At the DFT-PBEsol level, a neutral Li vacancy in LiTi3O6 in R3 (40-atom cell) shows a DOS within ~0.4 eV of EF of 0.439 states/eV per atom, a degree of spin polarisation around EF of 24.61 %, a total spin moment ms of the cell of 2.819 Bohr magnetons and a maximum local spin moment of 0.238 Bohr magnetons.

At the HSEsol level, As1 Ba2 Ge1 Pt6 in #166 shows a DOS within ~0.2 eV of EF of 0.346 states/eV per atom.

According to DFT-PBEsol, Mg_Ti in La3 Sb5 Ti1 in #193 (site fraction 1/4) has a DOS within ~0.4 eV of EF of 0.387 states/eV per atom.

At the DFT-HSE06 level, Co substituting for Mn in Rb3MnH5 in I4/mcm (1 in 4) (remark: not the ground state) shows a calculated widest gap in the density of states around EF of 3.379 eV, a calculated highest occupied to lowest unoccupied eigenvalue gap of 3.379 eV, a total spin moment ms of the cell of 18 Bohr magnetons and a maximum local spin moment of 4.392 Bohr magnetons.